First-principles data

| Crystal | System | Functional | Wiberg bond order from Fe to the ligand's ring N | Lowest Wiberg bond order from Fe to water | Highest Wiberg bond order from Fe to water |
|---|---|---|---|---|---|
| [Fe(C$_6$H$_5$N$_3$)$_2$(H$_2$O)$_4$]³⁺ complex in water | octahedral, sextet, ligand bound by 2 ring N, protonated at ring N ×2; ligand, in any protonation state: benzotriazole | ωB97M-V/SMD//B3LYP-D4 with no outer waters | 0.30 | 0.23 | 0.25 |